{"formula": "trigonal Al2 Ga3 In1 N3 P3", "sg": "P31m", "xc": "PBE", "remark": "without LO-TO splitting", "top zone-centre optical mode [cm⁻¹]": 542}
{"formula": "orthorhombic Ge1 O8 Zr3", "sg": "Immm", "xc": "WC", "calculated E_g^dir [eV]": 1.973}
{"formula": "TiNbRu2", "sg": "Fm-3m", "xc": "r²SCAN", "calculated E_gap [eV]": 0.0}
{"formula": "monoclinic C1 Hf3 N2", "sg": "C2/m", "case": "-1% biaxial strain in the (001) plane", "xc": "AM05", "V/N [Å³ per atom]": 11}
{"formula": "monoclinic Ge3 O8 Si1", "sg": "C2", "case": "-1% biaxial strain in the (001) plane", "xc": "r²SCAN", "m_h* (harmonic average over directions) [m₀]": 2.628, "elastic strain energy [meV per atom]": 0.848, "mean in-plane stress σ_∥ (positive = tensile) [GPa]": -0.568}
{"formula": "PbCdF4", "sg": "P4/mmm", "case": "+3% uniaxial strain along [110]", "xc": "GW (G₀W₀@LDA)", "calculated E_g^dir [eV]": 5.781}
{"formula": "monoclinic Ag1 Cr1 S2", "sg": "C2/m", "case": "+2.4% biaxial strain in the (001) plane", "xc": "PBEsol", "total magnetic moment per atom [μB per atom]": 0.0}
{"formula": "monoclinic C1 Si7", "sg": "Pm", "xc": "PBE", "average of the 4 shortest interatomic distances from the C site [Å]": 2.025}